Rb2PdC2 (space group P-3m1), (11-20) surface, 8.0 Å film | HSE06@PBE | electron affinity χ: 1.76 eV